Simulation summary

At the PBEsol level, Pb2GaNbO6 (P4/mmm) (-0.5% equibiaxial strain in (100)) (remark: doubtful) shows a CBM effective mass of 0.40 m_0.
According to PBEsol, ordered Ge0.5Si2.5N4 (R-3m) (-3% equibiaxial strain in (0001)) (remark: without LO-TO splitting) has a highest Γ-point phonon frequency of 1007 cm^-1.